gas-phase reaction Hf(CH3O)3Cp + cyclo[OSiH2OSiH2] → Hf(OSiH2OSiH2OCH3)(CH3O)2Cp, second reactant: a molecular model of a siloxane ring of two Si; surface modeled: silica / transition-state theory with Eckart tunneling on PBE0-D3(BJ)//ωB97X-D3(BJ) (remark: not checked against measurements; in ωB97M-V at 300 °C it's limited by collisions, so only an upper bound; overstated, as the saddle lies below the reactants) / log10 of the rate constant in cm³ molecule⁻¹ s⁻¹ (100 °C, high-pressure limit) -9.6 / log10 of the rate constant in cm³ molecule⁻¹ s⁻¹ (200 °C, high-pressure limit) -9.5 / log10 of the rate constant in cm³ molecule⁻¹ s⁻¹ (300 °C, high-pressure limit) -9.5 / log10 of the rate constant in cm³ molecule⁻¹ s⁻¹ (400 °C, high-pressure limit) -9.5
gas-phase electron-impact dissociative ionization WF₂Cl₃ + e⁻ → Cl⁺ + WF₂Cl₂ + 2e⁻ / B2GP-PLYP-D3(BJ)//ωB97X-D3(BJ) (remark: not checked against measurements) / thermochemical threshold energy at 0 K 16.32 eV
hydroxylated monoclinic HfO2(-111), with 2.3 terminal OH and 2.3 bridging OH per nm², C atom (bonded to H, 2 C and Co; one of 5 alike) of intact adsorbed CoCp(CO)2, coverage 0.76 per nm² / r2SCAN+rVV10 (remark: a bond of the surface opens) / bond length C-H 1.08 Å / shortest bond length C-C 1.42 Å / longest bond length C-C 1.43 Å / bond length C-Co 2.09 Å / height above the adsorbate-free surface's top heavy atom 2.0 Å
Mg/Ta co-substituted wurtzite AlN with cation-site fractions of 16.7% Mg and 8.33% Ta, film orientation (0001), +3% biaxial strain, Al₃₆Mg₈Ta₄N₄₈ simulation cell, one quasi-random structure / r²SCAN (remark: the same calculation in r2SCAN+rVV10 missed its lab check) / electromechanical coupling kt² 25.5 %
pristine (010) facet of Pnma NiSi (smallest lattice constant b), C atom (in C2H6Al; bonded to 2 H and Al, and to Si of the surface) of reacted AlMe3 (split into C2H6Al (on Ni and Si) and CH3 (on Si)), areal coverage of 0.89 per square nanometer / RPBE ΔSCF on r2SCAN+rVV10 geometries (remark: not checked against measurements; the thin slab distorts; the surface is metastable, as it has a lower form; other products may be lower) / core-level C 1s binding-energy shift (relative to C bonded to 3 H and Al in gaseous AlMe3, after adding the adsorbate-free surface's work function) -2.44 eV
otherwise H-covered Si(001)-2×1 with rebonded SB steps, reaction GeCl2(g) → GeCl2* (addition to dangling bonds; the Ge atom bridges the two sites) at the two atoms of the upper terrace's last dimer (bare Si and bare Si), 4.73 nm² cell / HSE06-D3(BJ)//r2SCAN+rVV10 with a ωB97M-V cluster correction (remark: not checked against measurements) / reaction energy (from the separated reactants to the product) -1.71 eV
H/Ge(110) (H-capped everywhere but the reacting site), band of the umbrella of CH3 bonded to Si (one mode per cell) at the reacting site after the step SiH3CH3(g) → SiH2CH3* + H* (at two bonded surface atoms (bare Ge and bare Ge)), 1.4 nm² surface cell / GGA-PBEsol (remark: the product may have lower forms) / harmonic wavenumber 1204 cm-1
amorphous In-Ga-Zn oxide (In:Ga:Zn = 1:3:2), O atom (bonded to 2 In and 2 Zn; 3.54 Å from the defect) at interstitial H (charge -1; as a hydroxyl; nearest metals Zn at 2.6 Å, In at 2.6 Å, In at 2.7 Å, Ga at 3.0 Å and Ga at 3.1 Å) / r²SCAN (remark: not checked against measurements; a learned potential made the glass; metals trap two of the electrons, and in HSE06 such forms are almost never as stable as charge +1; without the cell's charged background, about 0.2 eV higher per unit of positive charge; with the core hole its sign may differ) / initial-state O 1s binding-energy shift (relative to its element's mean in the defect-free film) -0.70 eV / initial-state O 1s binding-energy shift (relative to the same atom without the defect) -0.40 eV
C-for-Si substitution at the (211) twin boundary in C11b WSi₂, areal solute density 1/0.85 nm⁻² / GGA-PBEsol (remark: not checked against measurements) / Rice-Wang change in the work of separation per solute atom (negative if embrittling) (solute at its most stable site on either fracture surface) 0.35 eV
bare Ru(0001), reaction HfCp(NMe2)3 → C11H22HfN3* + H* (by C-H scission; HfCp(NMe2)3 = (cyclopentadienyl)tris(dimethylamido)hafnium) at a full inhibitor layer of aniline (bound by aniline → C6H6N* + ½ H2; 1.9 per nm²), less one molecule per cell,, 1.57 nm² cell / optB88-vdW//r2SCAN+rVV10 (remark: not checked against measurements) / transition-state energy (relative to the separated reactants) -1.28 eV / activation barrier (from the adsorbed state) 0.55 eV / shift of the transition-state energy by the inhibitor (inhibited less uninhibited surface, each at its best site) 0.89 eV / reaction energy (from the separated reactants to the adsorbed products) -2.29 eV
wurtzite AlN [P63mc], S on N's site / DD-RSH-CAM (remark: a less sure level; may be too shallow; this method missed its lab check) / transition level above valence band (+1/0) 5.95 eV / transition level below conduction band (+1/0) 0.45 eV
titanium disilicide [No. 63], Ti interstitial (Tiᵢ) / r²SCAN (remark: not checked against measurements; its lowest form is Ti on Si's site plus Si interstitial; a lower path may exist; uses lower magnetic states in which it wasn't relaxed) / migration volume (along b) 2.0 Å³ / Vineyard attempt frequency (along b) 29 THz / magnitude of the saddle's imaginary frequency (along b) 2.0 THz